formula, symmetry, functional, result
Ag2 In2 La1, I4/mmm, r2SCAN, unscreened free-electron (Drude) plasma energy 5.30 eV; minimum unscreened plasma energy over polarizations 4.20 eV; lowest plasmon energy 10.65 eV; −ε′/ε″ (633 nm) 0.42; fraction of incident sunlight absorbed by an opaque specimen 38 %; visible light transmittance of a 10 nm film 34 %
La3AgIn2, P4/mmm, r2SCAN, unscreened free-electron (Drude) plasma energy 3.44 eV; lowest plasmon energy 11.32 eV; −ε′/ε″ (633 nm) 0.24; fraction of incident sunlight absorbed by an opaque specimen 40 %; visible light transmittance of a 10 nm film 26 %; hyperbolic window width 0.00 eV